ωB97M-V//ωB97X-D3(BJ) run on vapor-phase conversion of MoO2F2 and Zn(C2H5)2 into MoO2(C2H5)F and Zn(C2H5)F by exchange of ligands (remark: not checked against measurements) finished: ΔH of reaction at 298 K = -2.2 kJ/mol, free enthalpy of reaction Δ_rG at 100 °C and 1 bar = -5.1 kJ/mol, free enthalpy of reaction Δ_rG at 200 °C and 1 bar = -6.1 kJ/mol, free enthalpy of reaction Δ_rG at 300 °C and 1 bar = -7.1 kJ/mol, free enthalpy of reaction Δ_rG at 400 °C and 1 bar = -8.1 kJ/mol
ωB97M(2)//PBE0-D3(BJ) run on gas-phase reaction Hf(N(CH3)2)3Cp → Hf(CH3NCH2)(N(CH3)2)Cp + HN(CH3)2 (remark: not checked against measurements) finished: molar reaction enthalpy at 298 K = 220.1 kJ/mol
CCSD(T)//ωB97X-D3(BJ) run on CoCl2 + H2 → CoH2Cl2 (gas phase, oxidative addition) (remark: the same calculation in ωB97M-V missed its lab check on transition metals' reaction enthalpies; a species has a lower, rearranged form; a species is a high-lying doublet, not what would really form) finished: ΔH of reaction at 298 K = 152.5 kJ/mol
ωB97M-V//PBE0-D3(BJ) run on gas-phase reaction BiF3 + NH3 → BiF2(NH2) + HF (remark: not checked against measurements) finished: enthalpy change of the reaction at 298 K = 58.0 kJ/mol, reaction Gibbs free energy at 298 K and 1 bar = 54 kJ/mol, reaction Gibbs free energy at 500 K and 1 bar = 52 kJ/mol, reaction Gibbs free energy at 700 K and 1 bar = 49 kJ/mol
rev-vdW-DF2//PBE0-D3(BJ) run on gas-phase reaction Pt(MeCp)(CH3)3 → Pt(MeCp)(CH2)(CH3) + CH4 (remark: not checked against measurements) finished: molar reaction enthalpy at 298 K = 72.9 kJ/mol
ωB97M(2)//PBE0-D3(BJ) run on the gas-phase reaction NbI3 → NbI2 + I (remark: not checked against measurements) finished: molar reaction enthalpy at 298 K = 284.9 kJ/mol
CCSD(T)//ωB97X-D3(BJ) run on addition channel of the gas-phase MoOF4 + BH3 reaction leading to MoH(BH2O)F4 (remark: not checked against measurements; a species has a lower, rearranged form) finished: ΔH of reaction at 298 K = 30.5 kJ/mol
ωB97M(2)//PBE0-D3(BJ) run on gas-phase reaction Al(CH3CH(CH2)CH3)Br2 → Al(CH3)Br2 + CH3CHCH2 (remark: not checked against measurements) finished: molar reaction enthalpy at 298 K = 82.6 kJ/mol
PBE0-D3(BJ)//ωB97X-D3(BJ) run on vapor-phase conversion of IrF6 and SiH2Cl2 into IrHF5 and SiHCl2F by exchange of ligands (remark: not checked against measurements; strong spin-orbit coupling is left out) finished: ΔH of reaction at 298 K = -149.7 kJ/mol
CCSD(T)//PBE0-D3(BJ) run on the gas-phase reaction BH2(NCO) → BH + HNCO (remark: not checked against measurements) finished: enthalpy change of the reaction at 298 K = 438.3 kJ/mol
r2SCAN-D4//ωB97X-D3(BJ) run on gas-phase reaction HN(CH3)2 + cyclo[OSiH2OSiH2OSiH2OSiH2] → CH3N(CH3)SiH2OSiH2OSiH2OSiH2OH, second reactant: a molecular model of a siloxane ring of four Si; surface modeled: silica (remark: not checked against measurements) finished: ΔH of reaction at 298 K = 27.0 kJ/mol
r2SCAN-D4//PBE0-D3(BJ) run on the gas-phase reaction SiH2Cl2 → SiCl2 + H2 finished: enthalpy change of the reaction at 298 K = 156.2 kJ/mol
CCSD(T)//PBE0-D3(BJ) run on the gas-phase reaction La(NHMe)3 → LaH(NHMe)2 + HN=CH2 (remark: not checked against measurements) finished: enthalpy change of the reaction at 298 K = 199.1 kJ/mol
ωB97M-V//PBE0-D3(BJ) in PySCF run on the gas-phase reaction AlMe2(tBu) → AlHMe2 + Me2C=CH2 (remark: not checked against measurements) finished: enthalpy change of the reaction at 298 K = 88.1 kJ/mol
r2SCAN-D4//ωB97X-D3(BJ) run on the gas-phase protolysis CuI + HCOOH → Cu(HCOO) + HI (remark: the same calculation in ωB97M-V missed its lab check on transition metals' reaction enthalpies) finished: ΔH of reaction at 298 K = 83.7 kJ/mol
PBE0-D3(BJ)//ωB97X-D3(BJ) run on the gas-phase reaction HfCpCl3 + Si(OH)(OSiH3)3 → HfCp(OH)Cl2 + SiCl(OSiH3)3, second reactant: a molecular model of a lone silanol; surface modeled: silica (remark: not checked against measurements) finished: ΔH of reaction at 298 K = 40.6 kJ/mol
CCSD(T)//ωB97X-D3(BJ) run on gas-phase conversion of Ga(CH3)3 to Ga(CH3O)(CH3)2 via protonolysis by CH3OH with release of CH4 finished: ΔH of reaction at 298 K = -89.5 kJ/mol
RPBE//PBE0-D3(BJ) run on the gas-phase reaction SiI3OCH(CH2N(CH3)2)(CH3) → CH3N(CH3)CH2CHCH2 + SiI3OH (remark: not checked against measurements) finished: molar reaction enthalpy at 298 K = 15.7 kJ/mol
r2SCAN-D4//PBE0-D3(BJ) run on gas-phase reaction Ta(NtBu)(NMe2)3 + NH3 → Ta(NtBu)(NH2)(NMe2)2 + HNMe2 (remark: not checked against measurements) finished: enthalpy change of the reaction at 298 K = 12.6 kJ/mol
ωB97M(2)//PBE0-D3(BJ) run on gas-phase reaction V(NtBu)(OtBu)3 → V(NtBu)(OH)(OtBu)2 + Me2C=CH2 (remark: not checked against measurements) finished: enthalpy change of the reaction at 298 K = 81.9 kJ/mol
optB88-vdW//PBE0-D3(BJ) run on gas-phase reaction Co(iPr-dad)2 → Co(iPr-dad) + iPr-dad, iPr-dad: 1,4-diisopropyl-1,4-diazabutadiene (remark: not checked against measurements; a ground state's spin is unsure) finished: molar reaction enthalpy at 298 K = 316.3 kJ/mol
ωB97M-V//PBE0-D3(BJ) run on gas-phase reaction SiBr3I → SiBr2I + Br (remark: not checked against measurements) finished: molar reaction enthalpy at 298 K = 355.1 kJ/mol
ωB97M-V//ωB97X-D3(BJ) run on vapor-phase conversion of TaI5 and BH3 into TaHI4 and BH2I by exchange of ligands (remark: not checked against measurements) finished: ΔH of reaction at 298 K = 15.9 kJ/mol, free enthalpy of reaction Δ_rG at 100 °C and 1 bar = 4.3 kJ/mol, free enthalpy of reaction Δ_rG at 200 °C and 1 bar = 0.9 kJ/mol, free enthalpy of reaction Δ_rG at 300 °C and 1 bar = -2.6 kJ/mol, free enthalpy of reaction Δ_rG at 400 °C and 1 bar = -6.2 kJ/mol
ωB97M-V//ωB97X-D3(BJ) run on the gas-phase ligand exchange Ta(CH3)3Cl2 + Si2H6 → TaH(CH3)2Cl2 + CH3SiH2SiH3 (remark: not checked against measurements) finished: ΔH of reaction at 298 K = -2.6 kJ/mol, free enthalpy of reaction Δ_rG at 100 °C and 1 bar = -10.9 kJ/mol, free enthalpy of reaction Δ_rG at 200 °C and 1 bar = -13.3 kJ/mol, free enthalpy of reaction Δ_rG at 300 °C and 1 bar = -15.7 kJ/mol, free enthalpy of reaction Δ_rG at 400 °C and 1 bar = -18.1 kJ/mol
RPBE//PBE0-D3(BJ) run on gas-phase reaction CoI2 → CoI + I (remark: not checked against measurements; spin-orbit coupling is treated only roughly) finished: molar reaction enthalpy at 298 K = 261.6 kJ/mol
r2SCAN-D4//PBE0-D3(BJ) run on gas-phase reaction SiH2Cl2 + H2O → SiH2Cl(OH) + HCl finished: enthalpy change of the reaction at 298 K = -8.4 kJ/mol
PBE0-D3(BJ) run on the gas-phase reaction cyclo[C(CHCH2)CHCHCHCHCH] → cyclo[C(CCH2)CHCHCHCHCH] + H finished: molar reaction enthalpy at 298 K = 410.5 kJ/mol, reaction entropy at 298 K and 1 bar = 118 J/(mol K)
ωB97M-V//PBE0-D3(BJ) run on gas-phase reaction B(nPr)Cl2 → BHCl2 + propene (remark: not checked against measurements) finished: enthalpy change of the reaction at 298 K = 134.7 kJ/mol, reaction Gibbs free energy at 298 K and 1 bar = 86 kJ/mol, reaction Gibbs free energy at 500 K and 1 bar = 51 kJ/mol, reaction Gibbs free energy at 700 K and 1 bar = 17 kJ/mol
r2SCAN+rVV10//PBE0-D3(BJ) run on gas-phase reaction BHF2 → BF2 + H (remark: not checked against measurements) finished: molar reaction enthalpy at 298 K = 430.9 kJ/mol
PW6B95-D3(BJ)//ωB97X-D3(BJ) run on vapor-phase conversion of WCl5 and Zn(C2H5)2 into W(C2H5)Cl4 and Zn(C2H5)Cl by exchange of ligands (remark: not checked against measurements; strong spin-orbit coupling is left out) finished: ΔH of reaction at 298 K = -83.9 kJ/mol
r2SCAN-D4//PBE0-D3(BJ) run on gas-phase reaction Ru(dmbd)(CO)3 → Ru(CO)3 + dmbd, dmbd: 2,3-dimethylbutadiene (remark: not checked against measurements) finished: molar reaction enthalpy at 298 K = 276.2 kJ/mol
r2SCAN-D4//PBE0-D3(BJ) run on gas-phase reaction MoOF4 → MoF4 + O (remark: not checked against measurements) finished: molar reaction enthalpy at 298 K = 617.7 kJ/mol